Calculated properties

Q: What does HSE06 give for interstitial Fe (Fe$_{i}$) in alpha-Al$_{2}$O$_{3}$ in R-3c (charge +1, spin 3/2, about Ci symmetry, nucleus: Al with 6 O at 1.84 to 1.98 Å, 3.68 Å from the atom with the most spin, mean of 2 alike) (remark: the isotropic part lacks core polarization)?
A: The isotropic component of the aluminum-27 hyperfine interaction is 2.68 MHz and the axial hyperfine coupling constant b of ²⁷Al with A∥ = a + 2b is 0.52 MHz.

Task: estimate the DD-PBE0 on HSE06 geometries result for a defect pair of interstitial H and interstitial N (H$_{i}$–N$_{i}$) in w-AlN (charge -1, spin 1/2, about Cs symmetry, nucleus: Al with 5 N at 1.93 to 2.00 Å, 1.93 Å from the atom with the most spin) (remark: this charge is never the stable one; the isotropic part lacks core polarization).
Answer: isotropic component of the aluminum-27 hyperfine interaction -4.84 MHz and axial hyperfine coupling constant b of ²⁷Al with A∥ = a + 2b 5.47 MHz